DFT results

monoclinic GaAlSb2 (gallium aluminum antimonide) (No. 10) by PET-OMat-S (machine-learned potential) -> polycrystalline shear modulus in the Voigt-Reuss-Hill approximation 24.94 GPa, modulus of elasticity (Hill average) 62.71 GPa, Poisson's ratio (Voigt–Reuss–Hill average) 0.257, Vickers hardness (empirical model) 3.766 GPa, longitudinal wave velocity of the polycrystalline aggregate 4.068 km/s, v_t (polycrystal) 2.326 km/s; vs lab value: Al0.5Ga0.5Sb (alloy, F-43m): Knoop hardness 3.29 GPa (polycrystal)
cubic PbHfO3 (Pm-3m) by GLLB-SC -> electron effective mass m* 0.34 mₑ
NbSe2, sheet by SCAN -> work function φ 5.68 eV
hexagonal Ta5NbN6 (tantalum niobium nitride) (No. 174) by PET-OMAD-S (machine-learned potential) -> stiffness matrix element C44 200.9 GPa, Poisson's ratio (Voigt–Reuss–Hill average) 0.247, longitudinal wave velocity of the polycrystalline aggregate 6.285 km/s, v_t (polycrystal) 3.641 km/s, Debye temperature (elastic) 536.8 K
monoclinic Ge1 N8 Si5 (No. 6), -2.25% isotropic strain within the (100) plane by DFT-LDA -> lattice parameter a 7.698 Å, b lattice parameter 2.858 Å, cell length c 7.491 Å, crystallographic density D_x 3.738 g/cc, average distance from each atom to its closest neighbor 1.718 Å, shortest bond length from Ge to its first coordination sphere 1.768 Å
A15 Ta3Au (Pm-3n), +1.5% biaxial strain in the (001) plane, other dimensions held by DFT (PBEsol) -> average distance from each atom to its closest neighbor 2.683 Å, shortest bond length from Au to its first coordination sphere 2.904 Å, longest Au–neighbour distance in the first coordination sphere 2.935 Å
YScAlN3 (Imm2), +3.6% uniaxial strain along [001] by r2SCAN meta-GGA -> electron effective mass m* 0.35 mₑ
tetragonal silicon dioxide (No. 119), ε_biax = +1.5% in the (100) plane, all other strains zero by DFT (PBEsol) -> calculated bandgap 5.65 eV; vs lab value: unstrained SiO2 (amorphous, fused silica): band gap 9.0 eV (298 K)
trigonal Al5 As5 Ga1 P1 (No. 156), -1.5% isotropic strain within the (0001) plane by DFT (PBE) -> lattice parameter a 3.686 Å, cell length c 18.45 Å, crystallographic density D_x 4.668 g/cc, average distance from each atom to its closest neighbor 2.610 Å, shortest bond length from P to its first coordination sphere 2.560 Å, longest P–neighbour distance in the first coordination sphere 2.567 Å
orthorhombic C1 N3 Nb2 Ti2 (No. 47), uniaxial [010] strain of +1% by optB88-vdW -> DOS within ~0.2 eV of E_F 0.407 states/eV per atom
tetragonal TiTaRu2 intermetallic (No. 123), uniaxial [001] strain of +1% by PET-OMat-S (machine-learned potential) -> lowest q = 0 optical phonon frequency ν_opt (minus sign if imaginary) 124.5 cm-1
Ga2AlAsSb2 (P3m1) by DFT (PBEsol) -> Debye temperature (elastic) 285.8 K